perovskite SrHfO3 with 1 Nb for Hf and 1 N for O in 8 formula units, lowest arrangement found, stress-free, space group P1, pseudocubic axes a ≤ b ≤ c by DFT (LDA) (remark: the same calculation in r2SCAN+rVV10 missed its lab check; the cell is polar, so this may be a frozen ferroelectric's response) => relative contribution of the soft mode to the lattice dielectric constant along a 0.28, relative contribution of the soft mode to the lattice dielectric constant along b 0.13